Computed values

Formula & Space group & Functional & Electron mass (along b) [m_e] & Electron mass (at 13° from [101]) [m_e] & Electron mass (at 15° from [10−1]) [m_e] \\
\hline
C15H14N4O & P21 & r2SCAN+rVV10 & 3.0 & 6.3 & 33 \\